With r2SCAN+rVV10, we obtain for Al<sub>4</sub>N<sub>3</sub>P in P3m1, No. 156 a DOS within ~0.2 eV of E<sub>F</sub> of 0.036 states/eV per atom. With DFT-LDA, we obtain for NZr in P-62m, No. 189 (at the lattice parameters of ZrO) a DOS within ~0.2 eV of E<sub>F</sub> of 0.598 states/eV per atom. With r²SCAN, we obtain for ordered Hf<sub>0.5</sub>Ti<sub>0.5</sub>B<sub>2</sub> in Immm, No. 71 a DOS within ~0.2 eV of E<sub>F</sub> of 0.123 states/eV per atom, a direction-averaged Drude plasma frequency of 4.148 eV and a direction-averaged ρλ of 22.32 10⁻¹⁶ Ω m². With MS1, we obtain for BaGa<sub>2</sub>In<sub>2</sub> in I4/mmm, No. 139 (at a pressure of 6 GPa) a DOS within ~0.2 eV of E<sub>F</sub> of 0.203 states/eV per atom. Calculations on AgBiIn<sub>2</sub>NiSb in C2, No. 5 with GGA-PBEsol yield a DOS within ~0.2 eV of E<sub>F</sub> of 0.476 states/eV per atom, a G<sub>VRH</sub> of 16.34 GPa, a Young's modulus E in the Hill approximation of 45.85 GPa, a Poisson's ratio from the Hill-averaged bulk and shear moduli of 0.403, a longitudinal sound speed in the polycrystalline material of 3.261 km/s and an isotropic aggregate V<sub>S</sub> of 1.316 km/s. With GGA-PBEsol, we obtain for AlCuRu in P4/nmm, No. 129 a DOS within ~0.2 eV of E<sub>F</sub> of 0.751 states/eV per atom, a G<sub>VRH</sub> of 99.97 GPa, a Young's modulus E in the Hill approximation of 256.0 GPa, an elastic stiffness coefficient c<sub>11</sub> of 274.3 GPa, an elastic stiffness coefficient c<sub>12</sub> of 154.8 GPa and an elastic stiffness coefficient c<sub>13</sub> of 157.3 GPa. With r²SCAN, we obtain for Co<sub>3</sub>RuSc<sub>2</sub> in R-3m, No. 166 a DOS within ~0.2 eV of E<sub>F</sub> of 0.770 states/eV per atom, a spin polarisation in the vicinity of the Fermi level of -49.48 % and a highest spin magnetic moment among all atomic sites of 1.691 μ_B. Calculations on AuGeZn in F-43m, No. 216 with vdW-DF3-opt1 yield a DOS within ~0.2 eV of E<sub>F</sub> of 0.301 states/eV per atom and an average electron speed at the Fermi level of 10.25 10⁵ m/s. With GGA-PBEsol, we obtain for A15 GaV<sub>3</sub> in Pm-3n, No. 223 a DOS within ~0.2 eV of E<sub>F</sub> of 1.821 states/eV per atom. Calculations on Au2AgNiIn2 in C2 (+1% biaxial strain in the (010) plane) with GGA-PBEsol yield a DOS within ~0.2 eV of E<sub>F</sub> of 0.446 states/eV per atom, a total energy per atom referenced to zero strain of 1.424 meV/atom and a mean biaxial stress (tension positive) of 1.269 GPa. With HSE, we obtain for β-Sn in I4<sub>1</sub>/amd, No. 141 (+2% biaxial strain in (110), no Poisson relaxation) a DOS within ~0.2 eV of E<sub>F</sub> of 0.432 states/eV per atom, an average electron speed at the Fermi level of 14.04 10⁵ m/s, a total energy per atom referenced to zero strain of 8.384 meV/atom and a mean biaxial stress (tension positive) of 2.329 GPa. With mBEEF, we obtain for PtS<sub>2</sub>SnTe<sub>2</sub> in P3m1, No. 156 ((0001) in-plane biaxial strain of -1%) a DOS within ~0.2 eV of E<sub>F</sub> of 0.238 states/eV per atom. Calculations on CaIrMnSi<sub>2</sub> in I-4m2, No. 119 with r2SCAN+rVV10 yield a DOS within ~0.2 eV of E<sub>F</sub> of 0.275 states/eV per atom, a spin polarisation in the vicinity of the Fermi level of 10.37 % and a highest spin magnetic moment among all atomic sites of 3.012 μ_B. With r²SCAN, we obtain for CuInSn in P42/mmc a DOS within ~0.2 eV of E<sub>F</sub> of 0.328 states/eV per atom, a direction-averaged Drude plasma frequency of 7.556 eV, a bare in-plane plasma frequency ω<sub>p</sub>,ab of 7.668 eV, an intraband plasma frequency ω<sub>p</sub> (E ∥ c) of 7.328 eV, a direction-averaged ρλ of 10.42 10⁻¹⁶ Ω m² and a ρλ figure of merit for basal-plane transport of 10.17 10⁻¹⁶ Ω m². With r²SCAN, we obtain for ZnNi2In in P4/mmm a DOS within ~0.2 eV of E<sub>F</sub> of 0.548 states/eV per atom, an average electron speed at the Fermi level of 4.841 10⁵ m/s, a G<sub>VRH</sub> of 49.67 GPa, a Young's modulus E in the Hill approximation of 134.1 GPa, a Poisson's ratio from the Hill-averaged bulk and shear moduli of 0.350 and a longitudinal sound speed in the polycrystalline material of 4.832 km/s. Calculations on IrLu in P6<sub>3</sub>/mmc, No. 194 (uniaxially strained by +2.4% along [0001]) with r²SCAN yield a DOS within ~0.2 eV of E<sub>F</sub> of 0.879 states/eV per atom, an average electron speed at the Fermi level of 3.307 10⁵ m/s, a total energy per atom referenced to zero strain of 2.279 meV/atom and a tension-positive uniaxial stress of 1.526 GPa.